Task: estimate the r2SCAN result for FeCo4Ga (space group C2/m).
Answer: bulk modulus 181 GPa

Task: estimate the PBEsol+DMFT at 600 K result for Zn4CoO5 (space group #156).
Answer: magnetic ions' share of the states at the poorer edge of that gap 0.00 %